First-principles data

Calculations on gaseous Nb(C11H19N2)3Cl2 (C11H19N2 has SMILES CC(C)(C)c1cc(C(C)(C)C)[n-]n1) (from the crystal structure (P21/c, Z = 4, primitive cell)) with rev-vdW-DF2 yield a dipole moment of 1.54 D, a mean Nb-Cl bond length of 2.430 Å and a mean Nb-N bond length of 2.121 Å.
Calculations on gaseous HfC14H28O5, the monomer of Hf2(acac)2(OiPr)6 (from the crystal with space group P-1, 1 formula unit per primitive cell, hypothetical packing copied from the Zr analogue) with rev-vdW-DF2 yield a dipole moment of 2.81 D and a lowest harmonic wavenumber of 7 cm-1.
With ωB97X-D3(BJ), we obtain for gaseous Co(CH3NC(CH3)NCH2)(Me-amd) (Me-amd: N,N'-dimethylacetamidinate) (remark: spin-contaminated) a dipole moment of 1.82 D.
Calculations on gaseous MoH(OH)I4 with ωB97X-D3(BJ) yield a dipole moment of 1.89 D.
With rev-vdW-DF2, we obtain for gaseous C3H6NSb (SMILES [CH3][Sb]([CH3])[C]#N) (from the crystal with space group C2/c, 4 formula units per primitive cell) a dipole moment of 4.85 D, a lowest harmonic wavenumber of 95 cm-1 and a mean Sb-C bond length of 2.169 Å.
Calculations on gaseous Cr(C16H22Si2) (C16H22Si2 has SMILES C[Si](C)(c1ccccc1)[Si](C)(C)c1ccccc1) (from the crystal with space group Pnma, 4 formula units per primitive cell) with rev-vdW-DF2 yield a dipole moment of 0.39 D and a mean Cr-C bond length of 2.136 Å.
Calculations on gaseous Ta(GeH2Br)Br4 with ωB97X-D3(BJ) yield a dipole moment of 1.98 D.
With rev-vdW-DF2, we obtain for gaseous V(C11H21Si2)2 (C11H21Si2 has SMILES C[Si](C)(C)c1cc[c-]([Si](C)(C)C)c1) (from the crystal with space group C2/c, 2 formula units per primitive cell) a dipole moment of 0.01 D, a lowest harmonic wavenumber of 23 cm-1 and a mean V-C bond length of 2.261 Å.
Calculations on gaseous RhH(CH2CHCH2)F(CO)2 with ωB97X-D3(BJ) yield a dipole moment of 4.15 D.
Calculations on gaseous MoH2I4 with ωB97X-D3(BJ) yield a dipole moment of 1.85 D.
With scalar-relativistic r2SCAN, we obtain for a pair of neutral Lu and Re atoms in vacuum (sign convention: + for a positive Re end, state: lowest found) a dipole moment (1.5 Å apart) of -1.45 D, a dipole moment (1.6 Å apart) of -2.00 D, a dipole moment (1.8 Å apart) of -3.10 D, a dipole moment (2 Å apart) of -2.26 D and a dipole moment (2.2 Å apart) of -1.38 D.
Calculations on gaseous GeH3NH2 with ωB97X-D3(BJ) yield a dipole moment of 1.13 D.
With ωB97M-V without VV10//ωB97X-D3(BJ), we obtain for gaseous BMe2(Me-amd) (name: (N,N'-dimethylacetamidinato)dimethylborane) a dipole moment of 3.87 D.
With ωB97X-D3(BJ), we obtain for gaseous W(GeH2Br)Br4 a dipole moment of 2.24 D.
With ωB97X-D3(BJ), we obtain for gaseous Rh(CH2CHCH2)2(PH2) a dipole moment of 1.97 D.